Q: What does HSE06 with independent particles, at 589 nm give for chalcopyrite AgAlSe₂ in I-42d (wavelength: 589)?
A: The refractive index at 589 nm, if that lies below the direct gap, on HSE06's bands is 2.53 and the birefringence at 589 nm, if that lies below the direct gap, on HSE06's bands is 0.038.

Task: estimate the HSE06 with independent particles, at 589 nm result for Zr₃GeO₈ in I-42m (wavelength: 589).
Answer: refractive index at 589 nm, if that lies below the direct gap, on HSE06's bands 2.08 and birefringence at 589 nm, if that lies below the direct gap, on HSE06's bands 0.067